Computed values

Formula	Symmetry	Case	Functional	Remark	Result
AlN	-	defect pair of a B dopant on an Al site and an Al vacancy defect (B<sub>Al</sub>–Vac<sub>Al</sub>), charge -1, spin 1, about C1 symmetry, nucleus: N with 1 B at 1.59 Å and 2 Al at 1.94 to 1.95 Å, with the most spin	r2SCAN on HSE06 geometries	in a test radical the isotropic part was over 25% off the all-electron value	isotropic ¹⁴N hyperfine coupling a 26.6 MHz; axial ¹⁴N hyperfine coupling b (A∥ = a + 2b) 18.6 MHz
BN	F-43m	Ni on B's site, charge 0, spin 3/2, about Td symmetry, nucleus: N with 4 B at 1.55 to 1.57 Å, 3.97 Å from the atom with the most spin, mean of 12 alike	PBEsol on HSE06 geometries	-	isotropic ¹⁴N hyperfine coupling a 1.51 MHz; axial ¹⁴N hyperfine coupling b (A∥ = a + 2b) 0.45 MHz; quadrupole coupling eQVzz/h of ¹⁴N -0.22 MHz; net spin on the atom (in its Voronoi cell) 0.019 electrons
GaN	-	Pt dopant on a Ga site (Pt<sub>Ga</sub>), charge +2, spin 1/2, about Cs symmetry, nucleus: N with 3 Ga at 1.97 to 2.02 Å and 1 Pt at 1.98 Å, 1.98 Å from the atom with the most spin, mean of 2 alike	r2SCAN on HSE06 geometries	in a test radical the isotropic part was over 25% off the all-electron value	isotropic ¹⁴N hyperfine coupling a 22.1 MHz; axial ¹⁴N hyperfine coupling b (A∥ = a + 2b) 10.3 MHz
β-Si<sub>3</sub>N<sub>4</sub>	-	defect pair of an Al dopant on a Si site and an Al dopant on a Si site (Al<sub>Si</sub>–Al<sub>Si</sub>), charge -1, spin 1/2, about Cs symmetry, nucleus: N with 3 Si at 1.74 to 1.75 Å, 2.84 Å from the atom with the most spin, mean of 2 alike	DD-PBE0 on HSE06 geometries	-	isotropic ¹⁴N hyperfine coupling a 5.79 MHz; axial ¹⁴N hyperfine coupling b (A∥ = a + 2b) 4.48 MHz; quadrupole coupling eQVzz/h of ¹⁴N -1.60 MHz; net spin on the atom (in its Voronoi cell) 0.077 electrons
HfZrO<sub>4</sub>	Pc	defect pair of a F dopant on an O site and a N dopant on an O site (F<sub>O</sub>–N<sub>O</sub>), polar orthorhombic phase, Hf and Zr in alternate (001) planes, charge -1, spin 1/2, on the O site with 1 Hf and 2 Zr at a mean 2.11 Å and the O site with 2 Hf and 2 Zr at a mean 2.19 Å, about C1 symmetry, nucleus: N with 2 Zr at 2.09 to 2.21 Å and 2 Hf at 2.11 to 2.17 Å, part of the defect, 4.65 Å from the atom with the most spin	r2SCAN on HSE06 geometries	in a test radical the isotropic part was over 25% off the all-electron value	isotropic ¹⁴N hyperfine coupling a -0.04 MHz; axial ¹⁴N hyperfine coupling b (A∥ = a + 2b) 0.03 MHz
hexagonal La<sub>2</sub>O<sub>3</sub>	P-3m1	defect pair of a N dopant on an O site and a N dopant on an O site (N<sub>O</sub>–N<sub>O</sub>), charge -1, spin 1/2, on the O site with 6 La at a mean 2.73 Å and the O site with 4 La at a mean 2.39 Å, about Cs symmetry, nucleus: N with 6 La at 2.73 to 2.79 Å, 1 O at 3.07 Å and 1 N at 3.12 Å, part of the defect and with the most spin	PBEsol on HSE06 geometries	this charge is never the stable one	isotropic ¹⁴N hyperfine coupling a 12.6 MHz; axial ¹⁴N hyperfine coupling b (A∥ = a + 2b) 29.0 MHz; quadrupole coupling eQVzz/h of ¹⁴N 5.06 MHz; net spin on the atom (in its Voronoi cell) 0.725 electrons
monoclinic HfO<sub>2</sub>	P2<sub>1</sub>/c	defect pair of a Ca dopant on a Hf site and a N dopant on an O site (Ca<sub>Hf</sub>–N<sub>O</sub>), charge 0, spin 1/2, on the O site with 3 Hf at a mean 2.08 Å, about C1 symmetry, nucleus: N with 1 O at 1.37 Å, 2 Hf at 2.28 to 2.40 Å and 1 Ca at 2.43 Å, part of the defect and with the most spin	r2SCAN on HSE06 geometries	in a test radical the isotropic part was over 25% off the all-electron value	isotropic ¹⁴N hyperfine coupling a 49.8 MHz; axial ¹⁴N hyperfine coupling b (A∥ = a + 2b) 37.0 MHz
θ-Al2O3	C2/m	F on O's site next to N on O's site, charge +1, spin 1/2, on the O site with 3 Al at a mean 1.83 Å and the O site with 3 Al at a mean 1.79 Å, about C1 symmetry, nucleus: N with 3 Al at 1.83 to 1.88 Å, part of the defect and with the most spin	r2SCAN on HSE06 geometries	in a test radical the isotropic part was over 25% off the all-electron value	isotropic ¹⁴N hyperfine coupling a 48.5 MHz; axial ¹⁴N hyperfine coupling b (A∥ = a + 2b) 39.9 MHz